RPBE on rescaled PBEsol geometries run on Co [No. 225], Cu solute atom at the (111) surface, Cu substituting for a mid-terrace surface Co atom on unreconstructed vicinal (332), close-packed B-type steps (triangular microfacet), terrace width 11.3 Å, one Cu per 7.3 Å of step finished: μ(Cu) = 0.1 μB